crystal & space group & functional & remark & result & experiment \\
\hline
TaNbSnTe$_{6}$ & Cm & r²SCAN+rVV10 & - & density 7.336 g/cm³; mean distance to the nearest neighbour 2.818 Å; lattice constant a 17.82 Å; lattice constant b 3.755 Å; lattice constant c 8.130 Å; β of the conventional cell 105.4 ° & - \\
Ca$_{4}$S$_{3}$OCl$_{4}$ & C2 & HSE06+D3 & - & density 2.519 g/cm³; mean distance to the nearest neighbour 2.396 Å; lattice constant a 17.17 Å; lattice constant b 4.865 Å; lattice constant c 7.034 Å; β of the conventional cell 111.6 ° & - \\
Rb2MoCl4Br2 & I4/mmm & DFT-HSE06 & - & density 3.307 g/cm³; mean distance to the nearest neighbour 2.690 Å; lattice constant a 7.241 Å; lattice constant c 10.89 Å; mean distance from Rb to its 12 nearest neighbours 3.702 Å & - \\
zinc metasilicate & Ibam & DFT-r2SCAN & doubtful: the cells may differ in a second way, such as a distortion that only some of them made, so their differences needn't come from the stated change & density 3.364 g/cm³ & ZnSiO3 (ilmenite, R-3): density = 5.253 g/cm³ (X-ray density, powder X-ray diffraction) \\
Al$_{5}$InGa$_{2}$Te$_{2}$Se$_{6}$ & Pm & rev-vdW-DF2 & - & density 4.310 g/cm³; mean distance to the nearest neighbour 2.527 Å; lattice constant a 6.710 Å; lattice constant b 3.881 Å; lattice constant c 16.69 Å; β of the conventional cell 97.64 ° & - \\
Ba$_{3}$Sr$_{5}$Bi$_{8}$O$_{20}$ & Pm & DFT-r2SCAN & - & density 6.496 g/cm³; mean distance to the nearest neighbour 2.182 Å; lattice constant a 7.861 Å; lattice constant b 6.276 Å; lattice constant c 14.72 Å; β of the conventional cell 90.00 ° & - \\
TaV$_{2}$Ni$_{6}$Zn$_{3}$ & Cmmm & DFT-r2SCAN & - & density 9.587 g/cm³; mean distance to the nearest neighbour 2.505 Å; lattice constant a 3.694 Å; lattice constant b 11.13 Å; lattice constant c 7.001 Å; mean distance from V to its 12 nearest neighbours 2.584 Å & - \\
ordered KI$_{0.75}$Cl$_{0.25}$ & Pm$\bar{3}$m & DFT-r2SCAN & - & density 2.840 g/cm³; mean distance to the nearest neighbour 3.472 Å; lattice constant a 6.943 Å; mean distance from Cl to its 6 nearest neighbours 3.472 Å; mean distance from I to its 6 nearest neighbours 3.472 Å & - \\
BaSrHf2O6 & Pm & DFT-HSE06 & - & density 5.317 g/cm³; mean distance to the nearest neighbour 2.053 Å; lattice constant a 5.888 Å; lattice constant b 5.683 Å; lattice constant c 6.676 Å; β of the conventional cell 108.6 ° & - \\
CaLaY$_{2}$In$_{8}$ & R3m & DFT-r2SCAN & - & density 6.764 g/cm³; mean distance to the nearest neighbour 3.188 Å; lattice constant a 6.059 Å; lattice constant c 29.54 Å; mean distance from Y to its 16 nearest neighbours 3.585 Å; mean distance from La to its 16 nearest neighbours 3.591 Å & - \\
Ca$_{3}$Cu$_{3}$Ga$_{6}$SnSi$_{2}$ & C2 & DFT-r2SCAN & - & density 5.372 g/cm³; mean distance to the nearest neighbour 2.594 Å; lattice constant a 5.892 Å; lattice constant b 10.70 Å; lattice constant c 9.294 Å; β of the conventional cell 107.5 ° & - \\
Sc$_{2}$ZrTiCo$_{4}$ & P4/mmm & DFT-PBEsol & - & density 6.762 g/cm³; mean distance to the nearest neighbour 2.627 Å; mean distance from Ti to its 8 nearest neighbours 2.607 Å; mean distance from Zr to its 8 nearest neighbours 2.686 Å & - \\